First-principles data

Calculations on antifluorite Na2O (-2.4% uniaxial strain parallel to [111]) with PET-OMat-S+D3(BJ) (machine-learned potential) yield a strain energy of 1.755 meV/atom and a uniaxial normal stress (compression negative) of -1.726 GPa.
Calculations on trigonal SiGe in P3m1, No. 156 (+1.2% uniaxial strain parallel to [11-20]) with DFT (PBE) yield a strain energy of 1.365 meV/atom and a uniaxial normal stress (compression negative) of 1.642 GPa.